Computed values

HSE06 predicts that NbOI2 [C2, #5] has a calculated layer band gap of 1.80 eV.
r2SCAN+rVV10 gives the (11-20) surface of CdZnTe2 [P3m1] (ending in CdZnTe2 over CdZnTe2) a tensile surface stress averaged over directions of 0.4 N/m.